DFT results

[r2SCAN ΔSCF on r2SCAN+rVV10 geometries] hydroxylated monoclinic HfO2(-111) surface (2.3 terminal OH/nm², 2.3 bridging OH/nm²), Cl atom (bonded to Ti; one of 2 alike) of intact adsorbed TiCl4, coverage 0.76 per nm² (remark: not checked against measurements; a bond of the surface opens): core-level Cl 2p3/2 binding-energy shift (relative to Cl bonded to Ti in gaseous TiCl4) = -2.33 eV, initial-state part of the Cl 2p3/2 shift (relative to Cl bonded to Ti in gaseous TiCl4) = -1.09 eV, final-state (screening) part of the Cl 2p3/2 shift (relative to Cl bonded to Ti in gaseous TiCl4) = -1.24 eV
[PBEsol ΔSCF on r2SCAN+rVV10 geometries] bare Pt(111), Cl atom (in ClMoO2; bonded to Mo) of the adsorbed product of the step MoO2Cl2 → MoO2Cl* + Cl*, coverage 0.94 per nm² (remark: not checked against measurements; the program warned about the relaxation's electronic state; the product may have lower forms): core-level Cl 2p3/2 binding-energy shift (relative to Cl bonded to Mo in gaseous MoO2Cl2, after adding the adsorbate-free surface's work function) = -2.48 eV
[r2SCAN ΔSCF on r2SCAN+rVV10 geometries] adsorbate-free β-Si3N4(0001), Cl atom (bonded to Si, and to Si of the surface; Cl-Si 2.28 Å, Cl-surface Si 2.28 Å) of intact adsorbed SiCl4, coverage 0.67 per nm² (remark: not checked against measurements; the surface is metastable, as it has a lower form; at best metastable, as a reacted form is lower): core-level Cl 2p3/2 binding-energy shift (relative to Cl bonded to Si in gaseous SiCl4) = -0.57 eV, initial-state part of the Cl 2p3/2 shift (relative to Cl bonded to Si in gaseous SiCl4) = 1.27 eV, final-state (screening) part of the Cl 2p3/2 shift (relative to Cl bonded to Si in gaseous SiCl4) = -1.84 eV
[HSE06 ΔSCF on r2SCAN+rVV10 geometries] surface-hydroxylated (0001) α-Al2O3 (areal density of bridging OH = 15.3 nm⁻²), Cl atom (in Cl2Hf; bonded to Hf; accepting an H bond from O) of the adsorbed product of the step O-H* + O-HfCl3* → (O)2HfCl2* + HCl (earlier: HfCl4 binds at O-H and loses Cl as HCl), coverage 0.73 per nm² (remark: not checked against measurements; the product may have lower forms): core-level Cl 2p3/2 binding-energy shift (relative to Cl bonded to Hf in gaseous HfCl4) = -3.38 eV